First-principles data

r2SCAN gives the Mg-In-Ga compound Mg3In2Ga2 (C2/m) a colour CIELAB (L*) of 93, a colour CIELAB (a*) of 0.00, a colour CIELAB (b*) of -1 and a colour CIELAB (C*) of 1.
r2SCAN+rVV10 shifted to the HSE06 gap gives In2HfSe3 (P21/m) a refractive index at 589 nm (at 37° from a) of 3.87, a refractive index at 589 nm (along b) of 4.40 and a refractive index at 589 nm (at 47° from c) of 4.80.
r2SCAN gives Cu2FeGeSe4 (I-42m) a distance to the next valence band of its spin of 0.01 eV.
r2SCAN predicts that ScCu4P2 (scandium copper phosphide) (R-3m) has a resistivity times mean free path along worst axis of 24.3 ×10⁻¹⁶ Ω m².